DFT results

At the DFT (r2SCAN) level, MgCaRb2H6 (Fm-3m, #225) shows a density ρ of 2.54 g cm⁻³, an E_hull (compound itself excluded from the hull) of 17 meV per atom and a cohesive energy E_c of 2.34 eV per atom.

At the DFT (PBE) level, LiB2H7 (Cc, #9) shows a density ρ of 0.59 g cm⁻³, an E_hull (compound itself excluded from the hull) of 47 meV per atom and a cohesive energy E_c of 3.20 eV per atom.

According to DFT (PBE), Rh2PrB2 (Fddd, #70) (spin polarization neglected) has a density ρ of 8.13 g cm⁻³ and a density of states at the Fermi energy of 0.43 per eV per atom.

At the DFT (r2SCAN) level, OsMn3 (Immm, #71) shows a density ρ of 10.68 g cm⁻³, a cohesive energy E_c of 4.53 eV per atom and a density of states at the Fermi energy of 0.39 per eV per atom.

At the DFT (PBE) level, Ga2LaGe2 (P6_3/mmc, #194) shows a density ρ of 5.77 g cm⁻³, an E_hull (compound itself excluded from the hull) of 82 meV per atom, a cohesive energy E_c of 3.77 eV per atom and a density of states at the Fermi energy of 0.69 per eV per atom.

At the DFT (PBEsol) level, CoSc2Lu (C2/m, #12) shows a density ρ of 6.57 g cm⁻³ and a density of states at the Fermi energy of 1.14 per eV per atom.

According to DFT (PBE), NiCoMnSb (F-43m, #216) has a density ρ of 8.93 g cm⁻³, an E_hull (compound itself excluded from the hull) of 120 meV per atom, a cohesive energy E_c of 4.12 eV per atom and a density of states at the Fermi energy of 1.04 per eV per atom.

According to optB86b-vdW, SbICl8 (Cm) has a density ρ of 2.83 g cm⁻³ and an E_hull (compound itself excluded from the hull) of 23 meV per atom. Experimentally, SbICl8 (tetragonal) has a density of 3 g/cm³ (single crystal, X-ray density, single-crystal X-ray diffraction).

At the DFT (r2SCAN) level, NbAlN2 (P6_3/mmc, #194) shows a density ρ of 6.50 g cm⁻³, an E_hull (compound itself excluded from the hull) of 89 meV per atom and a cohesive energy E_c of 6.30 eV per atom.

According to DFT (r2SCAN), Mn4As2Se (Cmcm, #63) has a density ρ of 4.76 g cm⁻³ and a cohesive energy E_c of 3.59 eV per atom.

At the r2SCAN+rVV10 level, Gd2Tl3Li3F12 (P1, #1) shows a density ρ of 6.35 g cm⁻³, an E_hull (compound itself excluded from the hull) of 117 meV per atom and a cohesive energy E_c of 4.76 eV per atom.

According to DFT (r2SCAN), MnRbN2 (Fd-3m, #227) has a density ρ of 4.44 g cm⁻³, an E_hull (compound itself excluded from the hull) of 22 meV per atom, a cohesive energy E_c of 3.73 eV per atom and a density of states at the Fermi energy of 0.43 per eV per atom.

According to DFT (r2SCAN), tau-AlMn has a density ρ of 4.90 g cm⁻³, an E_hull (compound itself excluded from the hull) of -66 meV per atom, a cohesive energy E_c of 3.73 eV per atom and a density of states at the Fermi energy of 0.36 per eV per atom. Experimentally, AlMn (τ (L1_0), P4/mmm) has a density of 5.2 g/cm³.

According to DFT (r2SCAN), Ru5LaAs3 (Cmcm, #63) has a density ρ of 9.38 g cm⁻³, an E_hull (compound itself excluded from the hull) of 164 meV per atom, a cohesive energy E_c of 5.29 eV per atom and a density of states at the Fermi energy of 0.70 per eV per atom.

At the DFT (r2SCAN) level, double perovskite NbScCa2O6 shows a density ρ of 4.28 g cm⁻³, an E_hull (compound itself excluded from the hull) of -25 meV per atom and a cohesive energy E_c of 6.59 eV per atom.

According to DFT (r2SCAN), MoTiN2 (P6_3/mmc, #194) (spin polarization neglected) has a density ρ of 7.27 g cm⁻³, a cohesive energy E_c of 6.09 eV per atom and a density of states at the Fermi energy of 0.434 per eV per atom.

According to DFT (r2SCAN), ScAgS2 (R-3m, #166) has a density ρ of 4.63 g cm⁻³, an E_hull (compound itself excluded from the hull) of 29 meV per atom and a cohesive energy E_c of 4.60 eV per atom.

At the r2SCAN+rVV10 level, Tl2LiO2F3 (R-3m, #166) shows a density ρ of 6.81 g cm⁻³, an E_hull (compound itself excluded from the hull) of 247 meV per atom and a cohesive energy E_c of 3.48 eV per atom.

According to r2SCAN+rVV10, Mg6Zr4As3Se7 (P-3m1) has a density ρ of 5.28 g cm⁻³, an E_hull (compound itself excluded from the hull) of 47 meV per atom, a cohesive energy E_c of 4.55 eV per atom and a density of states at the Fermi energy of 0.23 per eV per atom.

According to DFT (r2SCAN), OsTa5Si3 (P6_3/mcm, #193) has a density ρ of 13.59 g cm⁻³, an E_hull (compound itself excluded from the hull) of 360 meV per atom, a cohesive energy E_c of 7.15 eV per atom and a density of states at the Fermi energy of 0.50 per eV per atom.

According to r2SCAN+D4, P4I8N2H6 (P1, #1) has a density ρ of 3.54 g cm⁻³ and an E_hull (compound itself excluded from the hull) of 125 meV per atom.

According to r2SCAN+rVV10, Lu2I3Cl3 (R3) has a density ρ of 3.79 g cm⁻³ and a cohesive energy E_c of 4.21 eV per atom.

At the DFT (r2SCAN) level, InAlSi2O6 (C2) shows a density ρ of 2.81 g cm⁻³ and a cohesive energy E_c of 5.99 eV per atom.

At the r2SCAN+rVV10 level, Tl10Na2O5I2 (C2/m, #12) shows a density ρ of 8.21 g cm⁻³, an E_hull (compound itself excluded from the hull) of 48 meV per atom and a cohesive energy E_c of 3.06 eV per atom.